Calculations on interstitial O in amorphous In-Ga oxide (In:Ga = 1:5) (at a site where it rests at charge 0 as a peroxide ion, with O bonded to Ga at 1.89 Å, In at 2.19 Å, and O bonded to Ga at 1.92 Å, Ga at 1.99 Å) with DD-PBE0 (remark: a learned potential made the glass; not checked against measurements, and a related check on crystals missed; a single hole may be bound too weakly; one site in one model; a lower form of another sort isn't counted) yield a defect correlation energy U_eff of -0.92 eV.
Calculations on oxygen interstitial in a-InGaZnO4 (at a site where it rests at charge 0 as a peroxide ion, with O bonded to Ga at 1.94 Å, Ga at 2.32 Å, and O bonded to Ga at 1.89 Å, Zn at 2.27 Å, Zn at 2.36 Å) with hybrid DFT (HSE06) (remark: a learned potential made the glass; not checked against measurements, and a related check on crystals missed; a single hole may be bound too weakly; one site in one model) yield a defect correlation energy U_eff of -1.12 eV.